Simulation summary

We ran DFT-HSE06 on tetragonal Si2Al in No. 123 (on the lattice of Ga2Al) (remark: doubtful) and found that its mean Fermi velocity is 12.01 10⁵ m/s.